First-principles data

crystal & symmetry & case & method & remark & lowest stable charge [e] \\
\hline
α-quartz SiO2 & P3_221, #154 & N_O-V_O & HSE & shallow levels aren't counted & -1 \\
alpha-quartz GeO2 & P3_121, #152 & V_O-V_O & HSE & shallow levels aren't counted & -2 \\